r2SCAN ΔSCF gives a F–F defect pair (F$_{\mathrm{i}}$–F$_{\mathrm{i}}$) in monoclinic InGaZnO$_{4}$ in P2/m (Ga and Zn ordered in rows, charge -2, on the O site with 2 Ga at 1.90 Å and 2 Zn at 1.99 to 2.34 Å, atom: F with 2 Ga at 1.91 to 1.96 Å, 1 Zn at 2.23 Å and 3 O at 2.41 to 2.46 Å, part of the defect) (remark: such values missed their lab check, which had only other elements) a core-level F 1s binding-energy shift (relative to F on O's site at charge +1) of -1.86 eV, an initial-state part of the F 1s shift (relative to F on O's site at charge +1) of -2.29 eV and a final-state (screening) part of the F 1s shift (relative to F on O's site at charge +1) of 0.43 eV. optB88-vdW//rev-vdW-DF2 gives P/γ-TiAl(110) (Al termination) (remark: the same calculation in rev-vdW-DF2 missed its lab check) a formation energy (against PH3(g) and H2(g)) of -1.49 eV. r2SCAN+rVV10 gives the reaction P(SiH3)3(g) + Cl* → P(SiH3)2* + SiH3Cl(g) (exchange with a surface group; the two bonds swap partners) at a surface Ge atom next to Si on Cl-covered Si(001)-2×1 (surface supercell of 2.36 nm²) (remark: not checked against measurements) an adsorption energy before reaction (negative if bound) of -0.31 eV, a reaction energy (from the separated reactants to the separated products) of -0.27 eV and a reaction energy (from the separated reactants to the adsorbed products, before desorption) of 0.03 eV. r2SCAN+rVV10 predicts that wurtzite GaN with La on 33.3% of the cation sites (stress-free, one quasi-random Ga32La16N48 cell) has an effective coordination number of Ga of 3.9, a mean bond length of Ga of 1.981 Å, an effective coordination number of La of 4.0, a mean bond length of La of 2.376 Å, an effective coordination number of N of 3.2 and a mean bond length of N of 2.018 Å.